When Hf3N4Ti (Pm-3m, #221) (-1% biaxial strain in the (111) plane) is calculated with SevenNet-0 (machine-learned potential), the strain energy is 2.085 meV per atom and the half-trace of the in-plane stress tensor (compression negative) is -2.981 GPa.